DFT results

cubic niobium (Nb) (No. 229), [111] tensile deformation with full transverse and shear relaxation | DFT-r2SCAN | interatomic distance for the most elongated Nb–Nb neighbor pair under 22.5% tensile strain 3.504 angstrom | interatomic distance for the most elongated Nb–Nb neighbor pair under 25% tensile strain 3.576 angstrom | interatomic distance for the most elongated Nb–Nb neighbor pair under 27.5% tensile strain 3.648 angstrom